rev-vdW-DF2 predicts that a single Mo adatom on bare TiN(111), ending in Ti (remark: the program warned about an electronic state) has a shortest distance to an Ti atom at the transition state of the lowest-barrier hop of 2.40 Å, a perpendicular height at the transition state for the most favourable hop, referenced to the clean surface's highest atom of 1.84 Å, a Bader charge in the transition state (TS) of the easiest hop of -0.79 e and an absolute Hirshfeld spin moment of the adatom at the saddle point of the easiest hop of 0.26 μ_B.
GGA-PBEsol gives a lone Ta ad-atom on Ti(0001) (remark: the program warned about an electronic state) a d(ad–Ti), shortest, most stable site of 2.36 Å, a height above the topmost atom of the clean surface at the most stable adsorption site of 1.72 Å and an adatom local spin magnetic moment, magnitude, by Hirshfeld analysis at the energetically most favorable site of 0.57 μ_B.